Relaxed structures from a DFT study of N on O's site next to Si on Al's site in Al2O3 (C2/m)

They can include metastable forms and reference structures, such as a clean host or a free molecule. Learned potentials proposed many of the starting structures, and made any amorphous part.

A periodic cell (Al75NO113Si, charge +2), relaxed in HSE06:
190
Lattice="1.3653 11.6324 -5.4461 -10.4372 5.8162 -5.4461 3.1706 7.2702 10.8922" pbc="T T T"
Al -8.382 14.541 -9.276
Al -8.407 17.455 -9.281
O -8.009 11.63 -7.57
O -7.993 14.544 -7.569
O -7.986 17.462 -7.581
Al -5.199 13.097 -7.046
Al -5.201 15.994 -7.043
O -4.264 14.544 -6.758
O -4.271 11.634 -6.739
Al -8.373 10.194 -6.457
Al -8.323 13.095 -6.437
Al -2.43 14.544 -6.434
Al -8.312 16 -6.44
O -6.557 10.18 -5.803
O -0.593 11.625 -5.818
O -6.496 13.079 -5.804
O -6.491 15.999 -5.801
O -6.484 18.91 -5.825
O -8.521 8.698 -5.078
O -2.519 10.179 -5.08
O -8.493 11.624 -5.064
O -2.586 13.08 -5.07
O -8.478 14.54 -5.077
O -2.59 15.999 -5.077
O -4.671 8.69 -4.744
Al -6.78 8.759 -4.501
Al -6.641 20.355 -4.456
Al -6.65 5.773 -4.442
Al -0.704 10.185 -4.443
Al -6.663 11.659 -4.449
Al -0.765 13.087 -4.444
Al -6.655 14.552 -4.439
Al -6.644 17.451 -4.448
O 1.117 10.178 -4.125
O -4.804 11.642 -4.145
O 1.071 13.076 -4.125
O -4.814 14.553 -4.107
O -4.802 17.451 -4.116
Al -3.796 7.186 -3.892
Al -3.812 10.244 -3.9
Al -3.876 13.108 -3.822
Al -3.869 16 -3.811
O -6.829 7.315 -3.381
O -6.958 4.358 -3.31
O -1.036 8.721 -3.326
O -6.86 10.149 -3.333
O -1.066 11.625 -3.314
O -6.959 13.087 -3.308
O -1.076 14.538 -3.299
O -6.969 16.003 -3.306
O -6.958 18.906 -3.315
O -6.965 21.804 -3.314
O -3.531 7.307 -2.192
O -3.533 10.137 -2.196
O -3.481 4.369 -2.132
O -3.474 13.086 -2.111
O -3.453 15.982 -2.099
O -3.452 18.896 -2.129
Al -0.698 2.91 -1.616
Al -0.669 5.822 -1.611
Al -6.558 7.278 -1.625
Al -0.644 8.727 -1.616
Al -6.553 10.186 -1.598
Al -0.646 11.632 -1.615
Al -6.568 13.096 -1.6
Al -0.676 14.54 -1.588
Al -6.559 15.996 -1.603
Al -0.666 17.448 -1.614
Al -6.52 18.894 -1.617
Al -6.518 21.802 -1.621
O 0.247 4.359 -1.319
O -5.634 5.822 -1.339
O 0.279 7.268 -1.323
O -5.623 8.728 -1.346
O 0.289 10.182 -1.327
O -5.624 11.644 -1.319
O 0.272 13.091 -1.311
O -5.625 14.543 -1.302
O 0.263 15.991 -1.309
O -5.601 17.436 -1.312
O -5.592 20.349 -1.324
Al -3.803 5.818 -0.999
Al -3.794 8.722 -1
Al -3.794 11.623 -1.008
Al 2.119 13.09 -0.993
Al -3.794 14.54 -0.962
Al -3.77 17.45 -0.985
Al -3.761 20.353 -1
O -1.975 2.91 -0.357
O -1.978 5.836 -0.386
O -1.965 8.731 -0.396
O -7.857 10.177 -0.372
O -1.963 11.623 -0.387
O -7.866 13.085 -0.366
O -1.946 14.532 -0.281
O -1.945 17.439 -0.342
O -3.951 7.278 0.338
O -3.944 10.187 0.337
O 1.96 11.641 0.364
O -3.924 13.11 0.411
O 1.957 14.538 0.366
O -3.922 15.973 0.421
O -3.921 18.884 0.379
O -3.928 21.814 0.363
Al -2.138 4.362 1.001
Al -2.12 7.269 0.984
Al -2.11 10.166 0.978
Al -8.023 11.626 0.99
Al -2.095 13.048 0.972
Al -2.099 16.024 1.01
Al -2.098 18.905 1.005
O -0.3 4.369 1.318
O -0.287 7.277 1.313
O -6.164 8.724 1.314
O -0.277 10.18 1.31
O -6.18 11.623 1.313
O -0.285 13.088 1.338
O -6.194 14.537 1.326
O -6.172 17.449 1.324
O -0.268 18.897 1.329
O -6.141 20.355 1.322
O -0.28 15.988 1.362
Al 0.606 2.908 1.616
Al 0.636 5.822 1.611
Al -5.229 7.271 1.609
Al 0.658 8.724 1.604
Al -5.231 10.178 1.602
Al 0.662 11.629 1.6
Al -5.264 13.08 1.607
Al 0.668 14.536 1.607
Al -5.26 15.989 1.618
Al 0.665 17.445 1.61
Al -5.222 18.895 1.612
O -2.441 5.821 2.126
O -2.435 8.729 2.115
O -2.42 11.639 2.12
O -2.424 20.349 2.139
O -2.385 17.432 2.177
O -2.345 14.619 2.348
O 1.068 2.91 3.305
O 1.061 5.81 3.31
O 1.053 8.727 3.311
O -4.819 10.181 3.309
O 1.02 11.652 3.317
O -4.854 13.082 3.31
O 0.997 14.553 3.334
O -4.87 15.991 3.328
O 0.996 17.417 3.335
O 1.056 20.356 3.321
Al -2.025 8.721 3.824
Al -2.054 11.614 3.825
Si -2.049 14.505 3.938
Al -2.082 17.493 3.883
O -1.094 7.268 4.119
O -1.1 10.186 4.121
O -6.981 11.638 4.123
O -1.169 13.146 4.139
O -7.028 14.54 4.117
Al 0.745 4.362 4.449
Al 0.745 7.269 4.444
Al 0.745 10.174 4.445
Al -5.151 11.624 4.446
Al -5.22 14.522 4.416
Al 0.754 18.911 4.449
Al 0.809 13.081 4.458
Al 0.848 15.989 4.491
N -1.202 15.929 4.635
O -3.325 14.499 4.991
O -3.311 8.722 5.083
O 2.573 10.187 5.075
O -3.323 11.641 5.082
O 2.614 13.078 5.064
O 2.626 15.985 5.073
O 0.586 5.806 5.81
O 0.585 8.728 5.805
O 0.587 11.653 5.798
O -5.294 13.114 5.819
O 0.671 14.502 5.814
Al 2.406 8.72 6.438
Al -3.475 10.162 6.446
Al 2.431 11.626 6.437
Al 2.481 14.53 6.453
O -1.624 13.066 6.723
O -1.639 10.167 6.766
Al -0.699 8.717 7.057
Al -0.695 11.604 7.055
O 2.086 7.259 7.572
O 2.088 10.181 7.567
O 2.118 13.085 7.571
Al 2.494 7.26 9.273

A periodic cell (Al75NO113Si, charge +1, net moment 1 μB), relaxed in HSE06:
190
Lattice="1.3653 11.6324 -5.4461 -10.4372 5.8162 -5.4461 3.1706 7.2702 10.8922" pbc="T T T"
Al -8.4 14.542 -9.279
Al -8.401 17.453 -9.286
O -8.001 11.628 -7.572
O -8.003 14.541 -7.573
O -7.999 17.453 -7.58
Al -5.2 13.096 -7.051
Al -5.199 15.996 -7.047
O -4.275 11.634 -6.765
O -4.264 14.545 -6.761
Al -8.338 10.182 -6.44
Al -8.322 13.089 -6.439
Al -2.426 14.541 -6.435
Al -8.319 15.996 -6.441
O -6.512 10.184 -5.798
O -0.594 11.629 -5.811
O -6.494 13.088 -5.806
O -6.493 15.998 -5.806
O -6.488 18.906 -5.822
O -8.459 8.698 -5.083
O -2.568 10.172 -5.082
O -8.485 11.631 -5.076
O -2.583 13.083 -5.074
O -8.48 14.543 -5.079
O -2.581 15.995 -5.077
Al -6.646 17.45 -4.452
Al -6.645 20.356 -4.454
Al -6.643 5.782 -4.441
Al -6.655 8.768 -4.439
Al -0.735 10.183 -4.447
Al -6.655 11.652 -4.444
Al -0.751 13.087 -4.449
Al -6.652 14.548 -4.445
O -4.79 8.726 -4.225
O 1.106 10.182 -4.128
O -4.81 11.637 -4.122
O 1.094 13.085 -4.13
O -4.811 14.544 -4.113
O -4.805 17.446 -4.122
Al -3.867 7.264 -3.85
Al -3.866 10.188 -3.85
Al -3.874 13.092 -3.826
Al -3.869 15.994 -3.826
O -6.915 7.278 -3.362
O -6.962 4.356 -3.311
O -1.051 8.724 -3.32
O -6.954 10.189 -3.308
O -1.059 11.631 -3.317
O -6.968 13.095 -3.31
O -1.064 14.539 -3.306
O -6.97 16.002 -3.312
O -6.957 18.903 -3.318
O -6.963 21.807 -3.315
O -3.477 4.363 -2.128
O -3.487 7.274 -2.145
O -3.485 10.172 -2.142
O -3.47 13.091 -2.116
O -3.466 15.988 -2.115
O -3.466 18.902 -2.133
Al -0.662 5.816 -1.609
Al -6.564 7.274 -1.629
Al -0.655 8.723 -1.612
Al -6.561 10.187 -1.598
Al -0.655 11.63 -1.614
Al -6.569 13.092 -1.605
Al -0.669 14.538 -1.598
Al -6.565 15.997 -1.608
Al -0.658 17.447 -1.615
Al -6.545 18.901 -1.615
Al -6.545 21.809 -1.614
O 0.268 4.357 -1.319
O -5.631 5.821 -1.334
O 0.278 7.268 -1.324
O -5.628 8.727 -1.343
O 0.279 10.178 -1.324
O -5.627 11.642 -1.315
O 0.271 13.087 -1.313
O -5.63 14.543 -1.311
O 0.265 15.99 -1.301
O -5.618 17.444 -1.318
O -5.614 20.356 -1.324
Al -3.79 5.817 -0.996
Al -3.788 8.722 -1.001
Al -3.789 11.626 -1.002
Al 2.117 13.087 -0.996
Al -3.796 14.54 -0.981
Al -3.783 17.453 -0.999
Al -3.779 20.356 -1
O -1.962 2.907 -0.361
O -1.959 5.818 -0.371
O -1.957 8.725 -0.375
O -7.86 10.18 -0.365
O -1.956 11.631 -0.372
O -7.866 13.088 -0.366
O -1.952 17.443 -0.364
O -1.951 14.539 -0.313
O -3.945 7.271 0.356
O -3.944 10.18 0.357
O 1.956 11.639 0.366
O -3.936 13.097 0.388
O 1.956 14.54 0.365
O -3.935 15.978 0.391
O -3.938 18.9 0.363
O -3.939 21.816 0.364
Al -2.116 4.358 0.996
Al -2.114 7.266 0.989
Al -2.113 10.164 0.984
Al -8.023 11.629 0.995
Al -2.108 13.053 0.973
Al -2.113 16.02 0.981
Al -2.111 18.912 0.989
O -0.271 4.357 1.318
O -0.276 7.272 1.319
O -6.169 8.724 1.315
O -0.275 10.18 1.317
O -6.181 11.626 1.317
O -0.284 13.092 1.335
O -6.187 14.541 1.321
O -6.173 17.451 1.32
O -0.276 18.899 1.326
O -6.161 20.356 1.323
O -0.292 15.985 1.375
Al 0.663 2.905 1.607
Al 0.655 5.817 1.612
Al -5.235 7.269 1.605
Al 0.661 8.725 1.608
Al -5.236 10.178 1.606
Al 0.659 11.633 1.605
Al -5.257 13.083 1.605
Al 0.675 14.535 1.611
Al -5.253 15.994 1.611
Al 0.661 17.448 1.617
Al -5.229 18.901 1.611
O -2.424 5.813 2.127
O -2.428 8.722 2.125
O -2.427 11.628 2.12
O -2.436 17.452 2.12
O -2.428 20.355 2.132
O -2.423 14.527 2.236
O 1.066 2.907 3.312
O 1.053 5.815 3.318
O 1.052 8.73 3.317
O -4.83 10.182 3.313
O 1.022 11.651 3.321
O -4.85 13.084 3.309
O 1.075 14.529 3.319
O -4.848 15.995 3.317
O 1.056 17.44 3.323
O 1.055 20.354 3.322
Al -2.026 8.721 3.831
Al -2.057 11.612 3.824
Si -2.048 14.5 3.828
Al -2.087 17.488 3.828
O -1.095 7.269 4.127
O -1.102 10.186 4.125
O -6.99 11.638 4.124
O -1.166 13.141 4.093
O -7.008 14.541 4.119
N -1.13 15.92 4.134
Al -5.156 11.63 4.447
Al -5.182 14.537 4.427
Al 0.748 4.361 4.45
Al 0.744 7.271 4.45
Al 0.742 10.18 4.45
Al 0.788 13.093 4.463
Al 0.808 15.988 4.467
Al 0.743 18.901 4.456
O -3.265 14.511 4.961
O -3.318 8.724 5.08
O 2.571 10.188 5.076
O -3.323 11.635 5.082
O 2.597 13.082 5.077
O 2.601 15.989 5.082
O 0.583 5.809 5.816
O 0.584 8.729 5.812
O 0.58 11.652 5.799
O -5.286 13.11 5.807
O 0.61 14.523 5.81
Al 2.41 8.724 6.44
Al -3.479 10.169 6.445
Al 2.426 11.633 6.439
Al 2.444 14.536 6.453
O -1.632 13.081 6.738
O -1.64 10.177 6.769
Al -0.706 8.722 7.061
Al -0.7 11.627 7.06
O 2.099 7.268 7.574
O 2.098 10.183 7.57
O 2.115 13.084 7.575
Al 2.497 7.268 9.279
Al 2.492 10.18 9.278

A periodic cell (Al75NO113Si), relaxed in HSE06:
190
Lattice="1.3653 11.6324 -5.4461 -10.4372 5.8162 -5.4461 3.1706 7.2702 10.8922" pbc="T T T"
Al -8.413 14.543 -9.281
Al -8.408 17.451 -9.283
O -8.046 11.661 -7.601
O -8.017 14.545 -7.577
O -8.012 17.449 -7.576
Al -5.212 13.072 -7.056
Al -5.193 15.987 -7.053
O -4.264 14.519 -6.767
Al -8.278 10.18 -6.467
Al -8.334 13.085 -6.439
Al -2.423 14.534 -6.438
Al -8.325 15.994 -6.441
N -6.444 10.18 -5.873
O -0.585 11.628 -5.815
O -6.491 13.113 -5.822
O -6.489 15.998 -5.813
O -6.489 18.904 -5.817
O -8.492 8.701 -5.089
O -2.579 10.18 -5.095
O -8.494 11.658 -5.089
O -2.585 13.073 -5.092
O -8.484 14.549 -5.082
O -2.58 15.991 -5.076
Al -6.647 5.827 -4.45
Al -6.632 8.759 -4.499
Al -6.633 11.601 -4.5
Al -0.743 13.088 -4.455
Al -6.647 14.533 -4.455
Al -6.647 17.446 -4.457
Al -6.647 20.354 -4.459
Al -0.742 10.181 -4.449
O -4.784 8.713 -4.122
O 1.092 10.182 -4.126
O -4.783 11.647 -4.123
O 1.089 13.086 -4.121
O -4.8 14.548 -4.118
O -4.806 17.451 -4.116
Al -3.866 7.264 -3.824
Al -3.875 10.18 -3.837
Al -3.864 13.095 -3.826
Al -3.868 16 -3.824
O -6.954 4.363 -3.314
O -6.949 7.281 -3.33
O -1.07 8.73 -3.323
O -6.967 10.18 -3.314
O -1.067 11.634 -3.322
O -6.95 13.078 -3.332
O -1.07 14.538 -3.32
O -6.963 15.994 -3.32
O -6.966 18.902 -3.32
O -6.962 21.806 -3.319
O -3.479 4.354 -2.125
O -3.467 7.263 -2.119
O -3.471 10.179 -2.129
O -3.464 13.093 -2.12
O -3.468 16.002 -2.113
O -3.468 18.898 -2.115
Al -0.656 5.815 -1.609
Al -6.56 7.272 -1.623
Al -0.673 8.729 -1.613
Al -6.56 10.178 -1.618
Al -0.666 11.635 -1.613
Al -6.562 13.083 -1.626
Al -0.664 14.54 -1.615
Al -6.567 15.992 -1.615
Al -0.669 17.451 -1.598
Al -6.566 18.899 -1.614
Al -6.554 21.805 -1.615
O 0.281 4.363 -1.327
O -5.627 5.814 -1.319
O 0.259 7.28 -1.323
O -5.624 8.724 -1.317
O 0.267 10.181 -1.326
O -5.624 11.633 -1.319
O 0.269 13.087 -1.322
O -5.626 14.541 -1.323
O 0.265 15.996 -1.315
O -5.63 17.447 -1.319
O -5.623 20.348 -1.322
Al -3.787 5.812 -0.988
Al -3.788 8.724 -0.993
Al -3.788 11.632 -0.995
Al 2.114 13.086 -0.999
Al -3.788 14.539 -0.989
Al -3.794 17.45 -0.979
Al -3.784 20.36 -0.992
O -1.957 2.901 -0.371
O -1.955 5.811 -0.361
O -1.961 8.728 -0.363
O -7.856 10.177 -0.369
O -1.958 11.636 -0.365
O -7.86 13.084 -0.378
O -1.955 14.547 -0.361
O -1.954 17.45 -0.317
O -3.943 7.268 0.374
O -3.944 10.182 0.369
O 1.956 11.635 0.363
O -3.943 13.094 0.372
O 1.955 14.542 0.365
O -3.939 16.009 0.389
O -3.938 18.891 0.389
O -3.943 21.805 0.37
Al -2.111 4.364 0.996
Al -2.115 7.269 1
Al -2.115 10.18 0.996
Al -8.013 11.628 0.986
Al -2.113 13.084 0.995
Al -2.107 15.981 0.998
Al -2.107 18.919 0.998
O -0.275 4.36 1.325
O -0.281 7.271 1.326
O -6.172 8.722 1.328
O -0.275 10.18 1.321
O -6.176 11.63 1.32
O -0.273 13.089 1.319
O -6.187 14.531 1.301
O -0.275 16.001 1.328
O -6.191 17.451 1.303
O -0.276 18.897 1.328
O -6.186 20.369 1.302
Al 0.669 2.907 1.603
Al 0.665 5.817 1.602
Al -5.235 7.27 1.62
Al 0.659 8.724 1.605
Al -5.239 10.178 1.612
Al 0.662 11.633 1.606
Al -5.245 13.086 1.61
Al 0.661 14.543 1.604
Al -5.268 15.99 1.598
Al 0.672 17.449 1.608
Al -5.266 18.91 1.599
O -2.434 5.815 2.14
O -2.43 8.728 2.132
O -2.424 11.638 2.132
O -2.416 14.548 2.131
O -2.415 20.354 2.13
O -2.392 17.45 2.24
O 1.054 2.907 3.316
O 1.051 5.816 3.314
O 1.053 8.727 3.314
O -4.839 10.177 3.319
O 1.052 11.641 3.315
O -4.846 13.084 3.315
O 1.034 14.56 3.317
O -4.875 15.969 3.29
O 1.079 17.45 3.313
O 1.036 20.338 3.32
Al -2.026 8.732 3.836
Al -2.025 11.647 3.838
Al -2.042 14.561 3.836
Si -2.055 17.451 3.874
O -1.1 7.273 4.133
O -1.094 10.188 4.126
O -6.991 11.627 4.123
O -1.096 13.112 4.124
O -7.001 14.531 4.123
O -1.121 16.083 4.079
O -1.121 18.819 4.079
Al 0.748 4.361 4.444
Al 0.748 7.269 4.443
Al 0.746 10.181 4.446
Al 0.743 13.094 4.449
Al -5.15 11.636 4.453
Al -5.159 14.545 4.453
Al 0.774 16.01 4.453
Al 0.774 18.89 4.455
O -3.32 8.722 5.084
O 2.572 10.18 5.073
O -3.319 11.629 5.081
O 2.57 13.095 5.071
O -3.32 14.517 5.071
O 2.585 15.997 5.074
O 0.591 5.814 5.808
O 0.587 8.722 5.81
O 0.587 11.636 5.811
O -5.31 13.078 5.813
O 0.582 14.556 5.8
Al 2.415 8.719 6.433
Al -3.477 10.187 6.442
Al 2.41 11.632 6.439
Al 2.417 14.544 6.437
O -1.637 10.175 6.767
O -1.631 13.083 6.769
Al -0.704 8.721 7.053
Al -0.704 11.629 7.06
O 2.104 7.264 7.569
O 2.105 10.174 7.574
O 2.103 13.091 7.572
Al 2.512 7.263 9.274
Al 2.52 10.18 9.282

A periodic cell (Al75NO113Si, charge +2), relaxed in DD-r2SCAN (33.2% exact exchange):
190
Lattice="1.3586 11.5454 -5.41 -10.3475 5.7727 -5.41 3.1359 7.2159 10.82" pbc="T T T"
Al -8.304 14.431 -9.214
Al -8.329 17.323 -9.219
O -7.933 11.541 -7.519
O -7.918 14.433 -7.519
O -7.91 17.33 -7.531
Al -5.154 12.999 -6.999
Al -5.157 15.874 -6.996
O -4.231 11.547 -6.695
O -4.223 14.435 -6.715
Al -8.298 10.116 -6.412
Al -8.249 12.995 -6.393
Al -2.405 14.435 -6.39
Al -8.238 15.879 -6.396
O -6.498 10.103 -5.762
O -0.583 11.537 -5.776
O -6.437 12.98 -5.762
O -6.433 15.878 -5.76
O -6.426 18.767 -5.782
O -8.447 8.631 -5.046
O -2.497 10.101 -5.047
O -8.422 11.536 -5.031
O -2.562 12.981 -5.038
O -8.407 14.43 -5.045
O -2.567 15.879 -5.045
O -4.631 8.624 -4.712
Al -6.718 8.692 -4.472
Al -6.593 5.728 -4.412
Al -0.698 10.108 -4.413
Al -6.607 11.571 -4.418
Al -0.757 12.988 -4.415
Al -6.599 14.442 -4.409
Al -6.588 17.319 -4.418
Al -6.585 20.202 -4.426
O 1.11 10.1 -4.095
O -4.763 11.553 -4.116
O 1.064 12.977 -4.095
O -4.773 14.442 -4.078
O -4.762 17.319 -4.085
Al -3.761 7.133 -3.865
Al -3.778 10.164 -3.873
Al -3.84 13.009 -3.796
Al -3.832 15.879 -3.785
O -6.774 7.259 -3.358
O -6.903 4.324 -3.287
O -1.031 8.654 -3.302
O -6.805 10.071 -3.31
O -1.059 11.536 -3.291
O -6.905 12.988 -3.285
O -1.07 14.428 -3.276
O -6.915 15.883 -3.283
O -6.905 18.764 -3.291
O -6.912 21.639 -3.29
O -3.499 7.252 -2.176
O -3.501 10.06 -2.181
O -3.448 4.336 -2.118
O -3.44 12.987 -2.097
O -3.42 15.861 -2.085
O -3.418 18.753 -2.114
Al -0.695 2.886 -1.605
Al -0.666 5.777 -1.6
Al -6.508 7.223 -1.614
Al -0.641 8.66 -1.604
Al -6.503 10.109 -1.587
Al -0.644 11.544 -1.603
Al -6.517 12.997 -1.589
Al -0.674 14.43 -1.578
Al -6.508 15.875 -1.592
Al -0.663 17.316 -1.603
Al -6.47 18.752 -1.605
Al -6.466 21.638 -1.609
O 0.247 4.324 -1.312
O -5.588 5.777 -1.331
O 0.278 7.212 -1.316
O -5.578 8.662 -1.336
O 0.288 10.105 -1.319
O -5.577 11.556 -1.311
O 0.271 12.992 -1.304
O -5.577 14.433 -1.294
O 0.262 15.87 -1.302
O -5.555 17.304 -1.304
O -5.546 20.196 -1.316
Al -3.771 5.774 -0.991
Al -3.762 8.656 -0.991
Al -3.762 11.535 -1
Al 2.103 12.991 -0.986
Al -3.761 14.43 -0.955
Al -3.738 17.318 -0.977
Al -3.729 20.199 -0.992
O -1.958 2.888 -0.352
O -1.961 5.791 -0.381
O -1.948 8.664 -0.39
O -7.793 10.1 -0.366
O -1.946 11.535 -0.381
O -7.801 12.986 -0.36
O -1.93 14.423 -0.278
O -1.928 17.307 -0.337
O -3.921 7.222 0.335
O -3.914 10.109 0.335
O 1.941 11.553 0.36
O -3.894 13.01 0.407
O 1.939 14.429 0.361
O -3.892 15.853 0.416
O -3.891 18.742 0.375
O -3.898 21.649 0.359
Al -2.123 4.328 0.994
Al -2.106 7.214 0.977
Al -2.096 10.09 0.972
Al -7.96 11.538 0.984
Al -2.081 12.952 0.97
Al -2.084 15.902 1.002
Al -2.083 18.762 0.997
O -0.3 4.335 1.311
O -0.287 7.222 1.307
O -6.117 8.658 1.309
O -0.277 10.102 1.303
O -6.133 11.534 1.308
O -0.284 12.989 1.332
O -6.146 14.427 1.32
O -6.125 17.318 1.318
O -0.268 18.754 1.323
O -6.094 20.201 1.316
O -0.28 15.867 1.356
Al 0.603 2.885 1.605
Al 0.632 5.777 1.601
Al -5.185 7.215 1.6
Al 0.654 8.658 1.594
Al -5.187 10.1 1.593
Al 0.658 11.541 1.59
Al -5.22 12.981 1.597
Al 0.665 14.426 1.597
Al -5.216 15.868 1.608
Al 0.661 17.313 1.6
Al -5.179 18.752 1.602
O -2.428 5.776 2.112
O -2.422 8.662 2.103
O -2.406 11.551 2.108
O -2.41 20.195 2.126
O -2.371 17.299 2.162
O -2.332 14.505 2.33
O 1.062 2.886 3.282
O 1.055 5.764 3.288
O 1.046 8.66 3.29
O -4.779 10.104 3.288
O 1.012 11.563 3.295
O -4.812 12.983 3.288
O 0.988 14.444 3.312
O -4.828 15.87 3.306
O 0.99 17.286 3.313
O 1.049 20.202 3.299
Al -2.016 8.652 3.8
Al -2.042 11.523 3.802
Si -2.04 14.392 3.911
Al -2.074 17.364 3.856
O -1.088 7.211 4.09
O -1.094 10.107 4.093
O -6.927 11.55 4.095
O -1.161 13.045 4.111
O -6.973 14.43 4.088
Al 0.736 4.328 4.421
Al 0.736 7.213 4.416
Al 0.736 10.096 4.416
Al -5.111 11.536 4.418
Al 0.796 12.981 4.43
Al -5.179 14.413 4.389
Al 0.745 18.769 4.421
Al 0.839 15.869 4.462
N -1.2 15.808 4.602
O 2.548 10.109 5.044
O 2.588 12.979 5.033
O -3.302 14.388 4.959
O 2.601 15.865 5.042
O -3.287 8.655 5.052
O -3.298 11.552 5.051
O 0.574 5.761 5.77
O 0.573 8.661 5.765
O 0.575 11.564 5.758
O -5.257 13.014 5.779
O 0.658 14.394 5.775
Al 2.379 8.653 6.396
Al -3.454 10.084 6.404
Al 2.403 11.538 6.394
Al 2.453 14.419 6.41
O -1.633 10.09 6.724
O -1.618 12.968 6.679
Al -0.697 8.651 7.01
Al -0.693 11.517 7.009
O 2.057 7.203 7.523
O 2.06 10.103 7.518
O 2.088 12.986 7.522
Al 2.463 7.204 9.213

A periodic cell (Al75NO113Si, charge +1, net moment 1 μB), relaxed in DD-r2SCAN (33.2% exact exchange):
190
Lattice="1.3586 11.5454 -5.41 -10.3475 5.7727 -5.41 3.1359 7.2159 10.82" pbc="T T T"
Al -8.323 14.432 -9.217
Al -8.323 17.321 -9.224
O -7.925 11.539 -7.522
O -7.928 14.431 -7.523
O -7.925 17.321 -7.529
Al -5.156 13 -7.004
Al -5.155 15.877 -7
O -4.236 11.547 -6.722
O -4.223 14.436 -6.718
Al -8.265 10.105 -6.396
Al -8.249 12.99 -6.395
Al -2.401 14.431 -6.391
Al -8.246 15.875 -6.398
O -6.454 10.107 -5.756
O -0.584 11.541 -5.769
O -6.436 12.989 -5.765
O -6.435 15.877 -5.765
O -6.43 18.763 -5.78
O -8.388 8.632 -5.05
O -2.546 10.094 -5.05
O -8.414 11.542 -5.044
O -2.56 12.984 -5.042
O -8.41 14.433 -5.048
O -2.558 15.875 -5.045
Al -6.587 5.738 -4.411
Al -6.597 8.701 -4.407
Al -0.728 10.106 -4.417
Al -6.6 11.564 -4.413
Al -0.743 12.988 -4.419
Al -6.597 14.439 -4.416
Al -6.591 17.319 -4.423
Al -6.589 20.203 -4.424
O -4.751 8.659 -4.188
O 1.098 10.105 -4.098
O -4.77 11.548 -4.092
O 1.086 12.986 -4.1
O -4.771 14.434 -4.084
O -4.765 17.315 -4.092
Al -3.831 7.21 -3.822
Al -3.831 10.109 -3.822
Al -3.838 12.992 -3.8
Al -3.833 15.873 -3.8
O -6.908 4.323 -3.289
O -6.863 7.222 -3.338
O -1.046 8.657 -3.297
O -6.901 10.112 -3.284
O -1.054 11.543 -3.294
O -6.914 12.996 -3.288
O -1.058 14.429 -3.284
O -6.916 15.881 -3.289
O -6.904 18.76 -3.295
O -6.91 21.643 -3.292
O -3.443 4.33 -2.114
O -3.452 7.218 -2.129
O -3.45 10.096 -2.127
O -3.437 12.992 -2.102
O -3.433 15.868 -2.101
O -3.432 18.759 -2.119
Al -0.676 2.887 -1.603
Al -0.659 5.771 -1.598
Al -6.514 7.219 -1.617
Al -0.652 8.657 -1.601
Al -6.511 10.11 -1.587
Al -0.652 11.542 -1.603
Al -6.518 12.993 -1.594
Al -0.667 14.428 -1.587
Al -6.514 15.876 -1.597
Al -0.656 17.315 -1.604
Al -6.495 18.759 -1.603
Al -6.494 21.645 -1.603
O 0.267 4.323 -1.312
O -5.584 5.777 -1.326
O 0.276 7.212 -1.317
O -5.582 8.661 -1.334
O 0.278 10.101 -1.316
O -5.58 11.554 -1.308
O 0.27 12.987 -1.306
O -5.584 14.434 -1.303
O 0.264 15.869 -1.294
O -5.572 17.312 -1.31
O -5.567 20.202 -1.317
Al -3.758 5.773 -0.988
Al -3.756 8.655 -0.993
Al -3.757 11.538 -0.994
Al 2.1 12.988 -0.989
Al -3.764 14.43 -0.974
Al -3.751 17.321 -0.991
Al -3.748 20.203 -0.992
O -1.946 2.884 -0.357
O -1.942 5.773 -0.365
O -1.94 8.659 -0.369
O -7.796 10.103 -0.359
O -1.939 11.543 -0.366
O -7.802 12.988 -0.36
O -1.935 17.311 -0.36
O -1.935 14.429 -0.31
O -3.915 7.216 0.353
O -3.914 10.103 0.354
O 1.937 11.551 0.361
O -3.907 12.997 0.383
O 1.938 14.431 0.361
O -3.906 15.858 0.387
O -3.909 18.758 0.358
O -3.909 21.652 0.36
Al -2.102 4.325 0.989
Al -2.1 7.21 0.983
Al -2.098 10.087 0.978
Al -7.961 11.541 0.989
Al -2.094 12.955 0.967
Al -2.099 15.899 0.974
Al -2.097 18.77 0.981
O -0.272 4.323 1.312
O -0.277 7.216 1.312
O -6.122 8.658 1.309
O -0.276 10.102 1.311
O -6.133 11.538 1.312
O -0.285 12.993 1.329
O -6.139 14.431 1.315
O -6.126 17.32 1.315
O -0.277 18.756 1.319
O -6.114 20.202 1.317
O -0.293 15.865 1.369
Al 0.658 2.882 1.596
Al 0.65 5.772 1.602
Al -5.192 7.214 1.595
Al 0.656 8.658 1.598
Al -5.193 10.1 1.596
Al 0.654 11.545 1.595
Al -5.214 12.984 1.595
Al 0.67 14.426 1.601
Al -5.21 15.874 1.601
Al 0.656 17.316 1.606
Al -5.186 18.758 1.601
O -2.411 5.769 2.114
O -2.415 8.656 2.112
O -2.414 11.54 2.108
O -2.424 17.321 2.105
O -2.416 20.202 2.119
O -2.411 14.415 2.221
O 1.058 2.884 3.29
O 1.045 5.77 3.296
O 1.044 8.663 3.295
O -4.79 10.105 3.292
O 1.014 11.562 3.299
O -4.808 12.986 3.287
O 1.066 14.42 3.297
O -4.806 15.874 3.295
O 1.049 17.309 3.301
O 1.047 20.201 3.3
Al -2.017 8.653 3.806
Al -2.046 11.522 3.8
Si -2.041 14.387 3.801
Al -2.082 17.362 3.801
O -1.089 7.213 4.098
O -1.096 10.106 4.097
O -6.936 11.55 4.096
O -1.161 13.041 4.065
O -6.954 14.432 4.09
N -1.128 15.802 4.098
Al 0.738 4.327 4.422
Al 0.735 7.215 4.422
Al 0.732 10.102 4.422
Al -5.117 11.542 4.418
Al 0.774 12.994 4.433
Al -5.143 14.428 4.4
Al 0.801 15.868 4.437
Al 0.733 18.759 4.427
O -3.242 14.401 4.931
O -3.295 8.658 5.049
O 2.546 10.11 5.045
O 2.57 12.984 5.047
O -3.299 11.547 5.051
O 2.577 15.869 5.051
O 0.571 5.765 5.775
O 0.572 8.663 5.771
O 0.567 11.564 5.759
O -5.251 13.01 5.766
O 0.597 14.415 5.769
Al 2.383 8.657 6.397
Al -3.458 10.092 6.403
Al 2.398 11.545 6.396
Al 2.415 14.426 6.41
O -1.634 10.1 6.726
O -1.626 12.984 6.696
Al -0.704 8.656 7.014
Al -0.699 11.54 7.013
O 2.07 7.212 7.524
O 2.069 10.106 7.521
O 2.085 12.985 7.525
Al 2.465 7.212 9.218
